Computed values

Within GGA-PBEsol, Co6Pd3PtNi6 (Fmm2) is found to have a N(E) within ~0.4 eV of E_F of 1.262 states/eV per atom, a spin polarization P close to the Fermi level of -68.35 %, a maximum site-projected spin moment of 1.814 μB and an enthalpy of mixing ΔH_mix from the Pmmm end members Co3Pt2Ni3 and Co3Pd2Ni3 of -1.911 meV per atom.
Pb at the Sb position in Mo5Sb4 (I4/m) (1 in every 12 substituted) was studied in HSE, where its N(E) within ~0.4 eV of E_F equals 0.425 states/eV per atom.
Ti substituting for Hf (next to 10 Hf and 2 Si) in Hf8Si (I4/mmm) (1 in 24) was studied in GGA-PBEsol, where its N(E) within ~0.4 eV of E_F equals 1.006 states/eV per atom.
Hf3Ni2Si4 (C2/m) was studied in r²SCAN, where its N(E) within ~0.4 eV of E_F equals 0.343 states/eV per atom.
Within r²SCAN, Ta at the Nb position (site 2 of 2) in HfMo3N6Nb2 (P312) (1 in every 6 substituted) is found to have a N(E) within ~0.4 eV of E_F of 0.364 states/eV per atom.
W at the Cr position (site 1 of 2) in chrome carbide (Cr3C2) (Cmcm) (1 in every 18 substituted) was studied in r²SCAN+rVV10, where its N(E) within ~0.4 eV of E_F equals 0.717 states/eV per atom.
Within vdW-DF-cx, monoclinic C5V6 (C2/m) is found to have a N(E) within ~0.4 eV of E_F of 0.482 states/eV per atom.
A neutral Sn-on-In antisite in In2MnO6Sn (R-3) (cell size N_atoms = 30) was studied in BEEF-vdW (remark: not the ground state), where its N(E) within ~0.4 eV of E_F equals 0.051 states/eV per atom, its spin polarization P close to the Fermi level equals -12.39 %, its cell spin magnetic moment equals 14.94 μB and its maximum site-projected spin moment equals 4.488 μB.